Simulation summary

crystal	case	functional	remark	result
adsorbate-free Ru (0001) facet	Br atom (bonded to Si) of intact adsorbed SiBr4, coverage 0.99 × 10¹⁴ cm⁻²	RPBE ΔSCF on r2SCAN+rVV10 geometries	its lab check passed, but had no case like this; at best metastable, as a reacted form is lower; a charge-transfer final state, so the main line may lie higher	Br 3d5/2 binding energy (referenced to the Fermi level, calibrated to one measured line) 69.92 eV
clean α-Al2O3(1-102) surface	Br atom (bonded to Al of the surface; accepting an H bond from O) of reacted HBr (split into Br (on Al) and H (on O)), coverage 0.82 × 10¹⁴ cm⁻²	HSE06 ΔSCF on r2SCAN+rVV10 geometries	its lab check passed, but had no case like this; other products may be lower	E_B(Br 3d5/2) (adsorbate-free surface E_vac = 0, calibrated to one experimental line) 73.78 eV
hydroxylated anatase TiO2(001) surface (4.7 terminal OH/nm²)	Br atom (no bond to the surface; accepting 2 H bonds from O) of reacted HBr (split into Br (with no bond to the surface) and H (on O)), coverage 0.78 × 10¹⁴ cm⁻²	r2SCAN ΔSCF on r2SCAN+rVV10 geometries	its lab check passed, but had no case like this; the real surface's full reconstruction is left out; other products may be lower	E_B(Br 3d5/2) (adsorbate-free surface E_vac = 0, calibrated to one experimental line) 72.83 eV